Calculated properties

- 3C-SiC (space group F-43m), Ca on Si's site, charge -1, 1 unpaired electron, no free-carrier scattering: PBEsol (partly with r²SCAN force constants) + T-matrix and Boltzmann transport (remark: the same calculation in r2SCAN missed its lab check on dopants that give free carriers; the defect's scattering is probably a little low; leaves out scattering by the defect's spin or reorientation; may not be converged in the phonon mesh; from a small supercell, whose images affect the defect strongly; sensitive to a small gap between the defect's levels) threshold defect concentration (lowering the lattice thermal conductivity at 300 K by 10%) 2.2e+18 cm⁻³, threshold defect concentration (lowering the lattice thermal conductivity at 300 K by 50%) 4.2e+19 cm⁻³